Calculated properties

At the PBE level, NbO₂ (niobium(IV) oxide) in I4₁/a, no. 88 shows a calculated smallest direct gap of 0.475 eV.
According to LDA, In₂Ga₃P₅ in R3m, no. 160 has a mean electron effective mass of 0.09 m_e.
According to PBEsol, NiCu₅ in C2/m, no. 12 (-1.5% biaxial strain in the (001) plane) has a calculated band gap of 0.00 eV.
According to revPBE, Mg3PdCo8 in P-4m2 has a calculated band gap of 0.00 eV.